Computed values

- amorphous SiO2 with 4.1 F per nm², etch step (*O)2SiF2 + F(g) → (*O)SiF3 + *O• (F• breaking the Si-O back bond, from the Si side; once the site has reacted with 1 HF), at a site where one Si atom starts bonded to F at 1.56, F at 1.57, O at 1.60, O at 1.60 Å, 1.45 nm² cell: RPBE//r2SCAN+rVV10 (remark: not checked against measurements; one patch of a glass that a learned potential made; one site of one small amorphous model; the surface is metastable, as it has a lower form) adsorption energy of the reactant in the initial state, negative when bound -0.16 eV, ΔE_rxn (separated reactants → product) -0.79 eV
- clean Ge(111)-(2×2) with adatoms, reaction SbH3(g) → SbH2* + H* (dissociative adsorption; SbH2 goes to the Ge adatom and H to the Ge rest atom) at an adatom and the nearest rest atom (bare Ge and bare Ge), surface supercell of 1.66 nm²: rev-vdW-DF2//r2SCAN+rVV10 (remark: not checked against measurements) ΔE_ads before reaction (negative if bound) -0.30 eV, reaction energy ΔE, separated reactants → product -0.98 eV